Computed values

We ran PBEsol on r2SCAN+rVV10 geometries on the Ruddlesden-Popper phase Ca4Sn3O10 (stress-free, space group P21/c, the ideal Ruddlesden-Popper cell's axes a ≤ b) (remark: not checked against measurements; the Ruddlesden-Popper cell can't hold tilts that may lower it) and found that its avg. O Born effective charge (BEC, aa component) is -2.22 e, its average Born effective charge of O along the b axis is -2.22 e and its average dynamical effective charge of oxygen in the c direction is -2.16 e.

When the reaction Si-O + H2O → Si-OH + H-O of one molecule with one Si-O bond in phosphosilicate glass with one P to eight Si (modelled as Si32P4O74) (lowest found in a search over such bonds) is calculated with r2SCAN+rVV10 (remark: this method missed its lab check on reaction energies; the glass is a bond-switching model), the energy change on reaction, starting from the free gas and the gas-free glass (negative when favoured) is -0.87 eV.

When the reaction CH3NCH2* → CH3NCH* + H* on Si-terminated IrSi(011) (axes b < a < c) is calculated with RPBE//rev-vdW-DF2 (remark: not checked against measurements), the ΔEr (each adsorbed species calculated separately) is -0.28 eV.

When a Zn atom (bonded to 4 O; 2.89 Å from the defect) at interstitial H (charge +1; as a hydroxyl; nearest metals In at 2.5 Å, In at 2.6 Å, In at 2.7 Å, Zn at 2.9 Å and Ga at 3.2 Å) in InGaZnO4 (amorphous, low density, 4.75 g/cm³) is calculated with LAK on r2SCAN geometries (remark: such values missed their lab check; a learned potential made the glass), the C_Q(⁶⁷Zn) is 34.0 MHz.

When TaBr* → Ta* + Br* on Al-terminated Al3Ta(110) is calculated with harmonic transition-state theory on r2SCAN+rVV10//rev-vdW-DF2 (remark: the same calculation in rev-vdW-DF2 missed its lab check on barriers), the log10 of the forward rate coefficient in s⁻¹ at 200 °C is 0.2, the log10 of the forward rate coefficient in s⁻¹ at 300 °C is 2.4, the log10 of the forward rate coefficient in s⁻¹ at 400 °C is 3.9 and the 300 °C reverse rate constant per site at unit coverages, log10(k/s⁻¹) is 10.7.

We ran one-shot HSE06 on r2SCAN+rVV10 orbitals and geometries on a free-standing (001) film of 9 cation layers cut from rutile (P42/mnm) GeO2 (bare) (remark: not checked against measurements; the k-mesh can miss a band edge) and found that its ionisation potential averaged over the two faces is 8.10 eV, its χ (mean of both faces) is 5.51 eV and its theoretical energy band gap (counting any surface states) is 2.59 eV.

We ran r2SCAN ΔSCF on an O atom (neighbours In at 2.14 Å (which has 5 O), In at 2.17 Å (5 O), In at 2.22 Å (5 O), In at 2.31 Å (6 O); 2.76 Å from the defect) at an O vacancy holding one H (charge +1; as H on metal; the missing O was bonded to 2 In and 1 Ga; nearest metals Ga at 2.0 Å, In at 2.4 Å, In at 2.7 Å, In at 3.1 Å and In at 3.3 Å) in amorphous indium gallium zinc oxide with an atomic ratio of In:Ga:Zn = 10:1:1 (remark: not checked against measurements; a learned potential made the glass; without the cell's charged background, about 0.2 eV higher per unit of positive charge) and found that its O 1s BE shift vs. mean O BE of the defect-free film is 0.24 eV.

We ran r2SCAN + Boltzmann transport with a constant relaxation time on Zr2Ni2Sn (space group P4/mbm) (r2SCAN structure) (remark: this method missed its lab check on Hall coefficients for a constant mean free path; the mean Hall coefficient's sign depends on the scattering that is assumed; so anisotropic that a polycrystal's value can lie far from the mean) and found that its ordinary low-field Hall coefficient RH for B ∥ a at 295 K (negative for electrons) is 1.01 ×10⁻¹⁰ m³/C, its ordinary Hall resistivity per unit field ρH/B at 295 K for weak B along c (negative for electron-like conduction) is -4.31 ×10⁻¹⁰ m³/C and its ordinary ⟨RH⟩ (295 K, B → 0, orientation average) is -0.762 ×10⁻¹⁰ m³/C.

We ran HISS on Al_Zr in monoclinic ZrO2 (net spin 1 μB at charge 0 and 0 μB at charge -1) (remark: the same atoms are lower as another defect; such values missed their lab check) and found that its relaxation energy in charge state 0, from the equilibrium geometry of charge state -1 is 1.57 eV, its Huang–Rhys factor for lattice relaxation after the charge-state change -1 → 0, evaluated in charge state 0 is 38, its effective harmonic phonon energy of the q = 0 potential energy curve in the 0/-1 configuration coordinate diagram is 38 meV, its relaxation energy in charge state -1, from the equilibrium geometry of charge state 0 is 1.59 eV, its Huang–Rhys factor for lattice relaxation after the charge-state change 0 → -1, evaluated in charge state -1 is 38 and its effective harmonic phonon energy of the q = -1 potential energy curve in the 0/-1 configuration coordinate diagram is 38 meV.

When an anatase cell of 8 TiO2 units with 1 Be and 2 Sb occupying Ti positions (lowest arrangement found, stress-free, space group P1, the ideal anatase cell's axes a ≤ b) is calculated with PBEsol on r2SCAN+rVV10 geometries (remark: not checked against measurements), the avg. Ti Born effective charge (BEC, aa component) is 5.43 e, the average Born effective charge of Ti along the b axis is 5.57 e, the average dynamical effective charge of titanium in the c direction is 5.05 e, the avg. Sb Born effective charge (BEC, aa component) is 5.76 e, the average Born effective charge of Sb along the b axis is 5.62 e and the average dynamical effective charge of antimony in the c direction is 4.99 e.

We ran rev-vdW-DF2 on the reaction SiN(CH3)2* + H* → HN(CH3)2* + Si* on Mo/Si-terminated tetragonal MoSi2(110) (remark: this method missed its lab check) and found that its E_act vs. separately adsorbed reactants is 1.35 eV.

We ran DD-RSH-CAM on F on C's site in B4C (space group Cm) (on the 2a site with 4 B neighbours at a mean 1.56 Å) and found that its dNN(F–B) at q = +1 is 1.46 Å, its distance of the F atom from the lattice site, charge +1 is 0.70 Å, its dNN(F–B) at q = -1 is 1.32 Å and its distance of the F atom from the lattice site, charge -1 is 0.99 Å.

We ran optB86b-vdW on 1L-SnSe2 on polar 1L-In2S3 (α-In2Se3 type) (1×1 on 1×1 cells, the polar layer strained to fit, the polar layer's dipole towards SnSe2, which lies on its fourfold side) (remark: not checked against measurements) and found that its valence-band offset ΔEv (SnSe2 minus polar layer) is -0.454 eV, its EV − E_vac for SnSe2 (E_vac taken beneath the polar layer) is -7.543 eV and its SnSe2 conduction band edge position versus the vacuum level outside the polar layer's bottom surface is -6.805 eV.

When the reaction Ru(EtCp)2 → C14H17Ru* + H* (by C-H scission; Ru(EtCp)2 = bis(ethylcyclopentadienyl)ruthenium) at a full inhibitor layer of 1-octanethiol (bound by OctSH → C8H17S* + ½ H2; 6.1 per nm²), less one molecule per cell, on clean Cu(111) surface (1.48 nm² cell, gas at 10 Pa) is calculated with transition-state theory on optB88-vdW//r2SCAN+rVV10 (remark: not checked against measurements; a structure isn't fully relaxed; from a constrained structure, not a true saddle; the final products' energy is unknown; with estimated vibrations), the log10(net TOF / s⁻¹) at 150 °C, without competing reactions is -36.9, the log10(net TOF / s⁻¹) at 250 °C, without competing reactions is -29.9 and the log10(net TOF / s⁻¹) at 350 °C, without competing reactions is -25.2.

When an O atom (bonded to 2 In and 2 Zn; 3.89 Å from the defect) at interstitial H (charge +1; as a hydroxyl; nearest metals Zn at 2.5 Å, Ga at 2.5 Å, In at 2.6 Å, Ga at 2.7 Å and In at 2.8 Å) in amorphous indium gallium zinc oxide with an atomic ratio of In:Ga:Zn = 2:1:1 is calculated with LAK on r2SCAN geometries (remark: such values missed their lab check; a learned potential made the glass), the ¹⁷O C_Q is 2.02 MHz.

When substitutional Pb on the Si site at the I3 (T2) (0001) stacking fault in Si (space group P63/mmc) (charge 0, relative to its site in the bulk) is calculated with HSE06 on r2SCAN geometries (VASP) (remark: not checked against measurements), the E_seg (hexagonal stacking, 1.2 Å from the fault midplane) is 0.004 eV and the segregation energy in a cubic-stacked layer 2.0 Å from the fault centre is 0.063 eV.

When Sc_Si in β-Si3N4 (space group P63/m) (in its lowest form at each charge) is calculated with HSE06 (remark: the supercell may bias an open shell's anisotropy; not checked against measurements), the minimum principal component of the elastic dipole tensor for q = 0 (positive = expansive) is 15.3 eV, the intermediate principal elastic dipole component, charge 0 (sign convention: positive = expansive) is 19.0 eV and the P1 in the 0 charge state (elastic dipole principal values ordered P1 ≥ P2 ≥ P3, positive for dilatation of the crystal) is 24.2 eV.

When the initial uptake of HfCl4 after the inhibitor (dimethylamino)trimethylsilane (100 Pa; a full layer wherever it stays) on bare Cu(111) vs. a-TiO2 (4.1 OH/nm²) (precursor at 10 Pa) is calculated with transition-state theory on rev-vdW-DF2//r2SCAN+rVV10 (no better than guessing on published processes) (remark: this method missed its lab check on sticking probabilities; first steps on ideal surfaces, not a film's selectivity; one patch of a glass that a learned potential made; the limits are for a further step that takes 1 s or no time; this approach missed its lab check on selectivity; uptake on TiO2 is rough), the lower limit of log_10[R_uptake(Cu(111))/R_uptake(TiO2)] at 150 °C is -0.4, the lower limit of log_10[R_uptake(Cu(111))/R_uptake(TiO2)] at 250 °C is -2.5, the lower limit of log_10[R_uptake(Cu(111))/R_uptake(TiO2)] at 350 °C is -4.0, the maximum log10 ratio of uptake rates, Cu(111) over TiO2, at 150 °C (upper bound) is 8.4, the maximum log10 ratio of uptake rates, Cu(111) over TiO2, at 250 °C (upper bound) is 7.7 and the maximum log10 ratio of uptake rates, Cu(111) over TiO2, at 350 °C (upper bound) is 7.0.

When bis(ethylcyclopentadienyl)ruthenium adsorbed on a full inhibitor layer of 3-hexyne (bound by hexyne + H* → C6H11*; 2.7 per nm²), less one molecule per cell, on amorphous TiO2 with 4.1 OH/nm² (1.46 nm² cell) is calculated with transition-state theory on rev-vdW-DF2//r2SCAN+rVV10 (remark: not checked against measurements; one patch of a glass that a learned potential made; with estimated vibrations), the Arrhenius E_des for intact molecular desorption at 250 °C is 0.84 eV, the common logarithm of k_des in s⁻¹ for the molecularly adsorbed species leaving intact at 150 °C is 8.2, the common logarithm of k_des in s⁻¹ for the molecularly adsorbed species leaving intact at 250 °C is 10.2 and the common logarithm of k_des in s⁻¹ for the molecularly adsorbed species leaving intact at 350 °C is 11.4.

We ran rev-vdW-DF2//r2SCAN+rVV10 on WCl5 adsorbed on OH-terminated 4H-SiC(0001), with one OH on each top Si atom (coverage 1.02 per nm², intact) (remark: not checked against measurements; an idealized termination) and found that its electronic adsorption energy ΔE_ads, exothermic negative is -0.37 eV.

When the Si–N bond-breaking reaction between OH⁻ and a cluster mimicking silicon nitride (Si(NH2)2F-NHSiH3) under aqueous conditions (3 further explicit waters, etchant at 1 mol/L, associative path) is calculated with r2SCAN-D4/SMD//B3LYP-D4 (remark: this method missed its lab check; ωB97M-V's Si-N barriers are far below those from measured etch rates), the activation free energy at 25 °C (largest rise from the reactants or any earlier minimum) is 47.8 kJ mol⁻¹ and the log10 of the Eyring rate constant per bond (s⁻¹) at 25 °C and 1 M etchant is 4.4.

When the dissociation of IrO(chd)* into IrO* and chd* on Ir(211) (chd: 1,3-cyclohexadiene) is calculated with harmonic transition-state theory on optB88-vdW//rev-vdW-DF2 (remark: the same calculation in rev-vdW-DF2 missed its lab check on barriers; DFT didn't follow the whole path), the log10 of the forward rate coefficient in s⁻¹ at 200 °C is 11.8, the log10 of the forward rate coefficient in s⁻¹ at 300 °C is 12.0, the log10 of the forward rate coefficient in s⁻¹ at 400 °C is 12.1 and the 300 °C reverse rate constant per site at unit coverages, log10(k/s⁻¹) is 1.9.

We ran r2SCAN+rVV10 on Li replacing Zn at the 180° (21-30) DW in wurtzite-phase ZnO (an IDB* with a kink every 2½ cells, whose step moves those kinks, charge -1, one defect per 89 Å² of wall) (remark: not checked against measurements; uncorrected for its images' field, which can attract the wall) and found that its binding energy between defect and domain wall, Eb > 0 for attraction is 0.057 eV and its abs(E_domain 1 − E_domain 2) of the defect is 0.000 eV.

When the reaction [CoF4(H2O)2]⁻ + F⁻ ⇌ [CoF5(H2O)]²⁻ + H2O in aqueous solution is calculated with DLPNO-CCSD(T)/CBS//B3LYP-D4 plus ωB97M-V/SMD solvation with no outer waters (remark: the same calculation in ωB97M-V/SMD missed its lab check; the method's mean absolute error on like measurements is 9.5 log units; a species may have a lower form), the log10 of the stability constant at 25 °C is 8.7.